First-principles data

(0001)-oriented rhombohedral InGaO3 surface (R-3), 19.1 Å thick layer by DFT (PBE) → ionization potential 6.13 eV
monoclinic CaCH2O3Cl (C2/m) by WC → calculated largest eigenvalue gap in the neighborhood of the Fermi level 3.560 eV, calculated E_gap (HOMO-LUMO) 3.560 eV
monoclinic Ge2SSe (P2_1/m) by vdW-DF-cx → mean atomic volume 22.4 Å3/atom
Mo2Pt4NiSi5 (Pm) by r2SCAN meta-GGA → cell length a 5.484 Å, unit-cell edge length b 3.422 Å, cell parameter along the c axis 9.376 Å, density 11.06 g/cm3, mean nearest-neighbour distance 2.424 Å, cell angle beta (conventional cell) 91.67 deg
BaHgO2 (R-3m), neutral Hg-on-Ba antisite, 28-atom cell by DFT (PBEsol) → average outward displacement of the defect's nearest neighbors -0.188 Å, greatest distance moved by any host atom 0.197 Å
HfGeO4 (Pc) by DFT (PBE) (remark: doubtful) → reciprocal of the direction-averaged inverse hole effective mass 3.464 mₑ
monoclinic BiSbTe3 (P2/m) by r2SCAN+D3(BJ) → cell length a 7.522 Å, unit-cell edge length b 4.333 Å, cell parameter along the c axis 10.71 Å, density 6.985 g/cm3, mean nearest-neighbour distance 3.047 Å, cell angle beta (conventional cell) 103.6 deg
Au, (001) thin film, ~12 Å thick, outermost Au replaced by In by r2SCAN meta-GGA → calculated bandgap 0.00 eV
Sn6MgZnO8, two-dimensional (2D) nanosheet by DFT (PBEsol) → ΔE_mix vs. isostructural 2D Sn3ZnO4 and 2D Sn3MgO4 0.291 meV per atom, reciprocal of the direction-averaged inverse hole effective mass 7.572 mₑ
GeSi2N4 (P21/m) by PET-MAD-S 1.6+D3(BJ) (machine-learned potential) → mean atomic volume 10.9 Å3/atom
rhombohedral InAlS3 (R-3) by PBE+D3 (remark: doubtful: it includes the strain energy of another functional's geometry) → heat of formation -0.89 eV per atom
triclinic TeSe5 (P1), neutral Se monovacancy (VSe) (site 2 of 5), 30-atom simulation cell, Te-rich chemical potentials by DFT (PBE) → formation energy E_f 0.93 eV
monoclinic Sn2Si3C2Ge3 (Cm) by DFT (PBE) → smallest interatomic separation 1.887 Å
(110)-oriented cubic BeCo surface (Pm-3m), 9.2 Å thick layer by MACE-MPA-0 (machine-learned potential) → surface energy 2.76 J m-2
monoclinic Ga2AlAs3 (Cm), Sn substitutional on Ga (SnGa), site fraction 1/10 by PBE+D3(BJ) (remark: doubtful: it includes the strain energy of another functional's geometry) → substitution energy E_sub 1.36 eV
(11-20)-oriented rhombohedral CdHgSeTe surface (R3m), 4.5 Å thick layer by HSE06+D3(BJ) → CBM depth below vacuum 3.55 eV
GeBi2S2Te2 (R3m) by rev-vdW-DF2 → mean atomic volume 28.4 Å3/atom
AlN (F-43m), (110) surface, 7.7 Å film by HSE06@PBE → calculated bandgap 3.57 eV; vs expt.: bulk AlN (zincblende, F-43m): band gap = 5.4 eV (298 K)
monoclinic Si7Ge6Sn (Cm), P substitutional on Si (PSi) (site 6 of 7), site fraction 1/21 by DFT (PBE) → substitution energy E_sub 0.45 eV
Ga4Se3S (P3m1), neutral Ga-on-Se antisite (site 1 of 3), 32-atom cell by PBE+D3(BJ) → average outward displacement of the defect's nearest neighbors 0.026 Å, greatest distance moved by any host atom 0.106 Å
trigonal Pb6SSe3Te2 (P3m1), In substitutional on Pb (InPb) (site 6 of 6), site fraction 1/18 by r2SCAN meta-GGA → cell length a 4.421 Å, cell parameter along the c axis 21.60 Å, ⟨d⟩ from the doped site to its 6 NNs 3.014 Å, relative change in mean atomic volume -0.777 %
hexagonal TaSiC2 (P6_3mc) by DFT (PBE) → DOS near E_F (about ±0.2 eV) 0.341 states/eV per atom
(001)-oriented orthorhombic FeSb2 surface (Pnnm), 6.2 Å thick layer by DFT (PBEsol) (remark: doubtful) → surface energy 1.29 J m-2
orthorhombic Si4CGe3 (Amm2) by DFT-LDA → DOS near E_F (about ±0.4 eV) 0.130 states/eV per atom